DFT results

Within r2SCAN meta-GGA, SrZnOS in Cmc21, no. 36 is found to have an average LO phonon energy of 45 meV. Within r2SCAN+rVV10 and r2SCAN, Ca6N2Te3 in R-3c, no. 167 is found to have an average LO phonon energy of 39 meV. Within r2SCAN+rVV10 and r2SCAN, β-GaS in P63/mmc is found to have an average LO phonon energy of 43 meV. ZrGeTe3Se in Cmc21, no. 36 was studied in r2SCAN+rVV10 and r2SCAN, where its average LO phonon energy equals 19 meV. BaSn2O3 in Cmcm, no. 63 was studied in r2SCAN meta-GGA, where its average LO phonon energy equals 37 meV. Within r2SCAN meta-GGA, La2ZrO5 in Pnma, no. 62 is found to have an average LO phonon energy of 64 meV. MgZnSe2 in Cm, no. 8 was studied in r2SCAN+rVV10 and r2SCAN, where its average LO phonon energy equals 36 meV. Within r2SCAN meta-GGA, BaAlGeH in P3m1 is found to have an average LO phonon energy of 37 meV. Within r2SCAN meta-GGA, orthorhombic BaSi2 in Pnma, no. 62 is found to have an average LO phonon energy of 20 meV. Within r2SCAN meta-GGA, Sr3MgPdO6 in R-3c is found to have an average LO phonon energy of 54 meV. Ga7AlAs8 in F-43m, no. 216 was studied in r2SCAN meta-GGA, where its average LO phonon energy equals 36 meV.